formula & system & theory & remark & result \\
\hline
α-quartz SiO2(10-10) with 7.6 vicinal silanols per nm² & etch step (*O)2SiF2 + Cl2(g) → (*O)SiClF2 + *OCl (Cl2 breaking the Si-O back bond; once the site has reacted with 1 HF), 1.31 nm² cell & HSE06-D3(BJ)//r2SCAN+rVV10 & r2SCAN+rVV10 missed its lab check on barriers; a lower path may exist & activation energy Ea with respect to the adsorbed reactant state 3.39 eV; energy of the transition state with respect to the infinitely separated reactants 3.06 eV; ΔE‡_rev 0.96 eV; largest energy rise from any state to a later one on the reaction profile (overall barrier) 3.39 eV \\
Si(100)-(2×1) slab fully Cl-capped at the dimers, one Cl per dimer atom & etch step Cl(g) → Cl (on its neighbour Si), with none of the surface's bonds parted (the first reaction of Cl• near the Si-Si back bond of (*Si)2(*SiCl)SiCl; doped with As; As in place of a subsurface Si, two bonds from the site), surface unit cell of 1.18 nm² & HSE06-D3(BJ)//r2SCAN+rVV10 & this method missed its lab check on barriers; a lower path may exist; another bond may react more easily; semilocal DFT tends to lower or remove radicals' barriers; the etchant has already bound at the start; the saddle may be that of another motion & activation energy from the initial state 0.02 eV \\
Ge(111) with one H on each top Ge atom & etch step (*Ge)3GeI + I2(g) → (*Ge)2GeI2 + *GeI (I2 breaking the Ge-Ge back bond), surface unit cell of 1.25 nm² & HSE06-D3(BJ)//r2SCAN+rVV10 with a ωB97M-V cluster correction & r2SCAN+rVV10 missed its lab check on barriers; a lower path may exist; other bonds change too & energy barrier from the adsorbed state 2.06 eV; ETS − E_separated reactants 1.70 eV; effective activation energy Ea,eff (largest uphill climb from any state to a later one) 2.06 eV \\